Computed values

According to r2SCAN meta-GGA, orthorhombic B$_4$Ca$_2$Pt$_2$Rh$_3$ [Fmmm] has a volumetric mass density of 8.868 g/cm³, a mean nearest-neighbour distance of 2.298 Å, a cell length a of 5.535 Å, a unit-cell edge length b of 9.971 Å, a unit cell dimension c of 11.16 Å and an avg. NN distance at the Pt site (4 neighbors) of 2.154 Å.
At the PBE0 level, orthorhombic Al$_4$As$_4$GaP [Imm2] (at 6 GPa) shows a theoretical minimum direct band gap of 2.775 eV.
According to r2SCAN meta-GGA, trigonal Au$_2$LaMgZn$_2$ [P$\bar{3}$m1] has a cell length a of 4.485 Å, a unit cell dimension c of 7.053 Å, a volumetric mass density of 9.296 g/cm³ and a mean nearest-neighbour distance of 2.765 Å.
According to TASK, rhombohedral Al$_7$As$_3$P$_2$Sb$_2$ [R3m] has an electron effective mass m* of 0.33 m0.
At the HSE06 hybrid DFT level, orthorhombic AlO$_4$W [Cmmm] shows a lowest ω$_{opt}$(Γ) (< 0 if imaginary) of 168.2 1/cm.
At the optB86b-vdW level, orthorhombic Pb$_6$S$_2$SeTe$_3$ [Amm2] shows a cell volume per atom of 31.0 Å³ per atom.
At the DFT (PBEsol) level, TaZr3CN3 [P4mm] shows a c$_{33}$ of 640.5 GPa, a c$_{44}$ of 131.5 GPa, a Poisson's ratio from the Hill-averaged bulk and shear moduli of 0.249, a polycrystalline longitudinal sound velocity of 7.443 km/s, an aggregate shear-wave velocity V$_S$ of 4.302 km/s and a θ$_D$ from elastic constants of 627.4 K.
According to MACE-MPA-0 (machine-learned potential), tetragonal AuCu$_5$Ga$_2$ [I4/mmm] has a bulk elastic modulus of 128 GPa.
At the DFT-LDA level, monoclinic CsS$_2$V [C2/c] (remark: doubtful: it includes the strain energy of another functional's geometry) shows a formation energy of -1.26 eV per atom.
At the r2SCAN+rVV10 level, trigonal boron monoselenide [P$\bar{3}$m1] shows a theoretical band gap E$_g$ of 2.12 eV.
At the DFT-LDA level, Ni4Mg3In5 [P-43m] shows a cell volume per atom of 18.3 Å³ per atom.
At the MACE-MPA-0 (machine-learned potential) level, trigonal Hg$_2$Mg$_2$SeTe$_3$ [P3m1] shows a formation energy of -0.55 eV per atom.
At the DFT (PBEsol) level, rhombohedral GaO$_6$Y$_3$ [R3] shows an aggregate shear-wave velocity V$_S$ of 3.321 km/s and a θ$_D$ from elastic constants of 471.7 K.
At the r2SCAN meta-GGA level, trigonal As$_2$CaZn$_2$ [P$\bar{3}$m1] (-3% biaxial strain parallel to (0001)) shows a hole eff. mass (directional harmonic avg.) of 0.189 m0.
According to HSE06 hybrid DFT, tetragonal AuCaGa$_2$Pd [I$\bar{4}$m2] has a D(E) averaged from about 0.2 eV below to about 0.2 eV above E$_F$ of 0.350 states/eV per atom.
At the MACE-MPA-0 (machine-learned potential) level, cubic Cl$_6$Cs$_2$Si [Fm$\bar{3}$m] shows a formation energy of -1.69 eV per atom.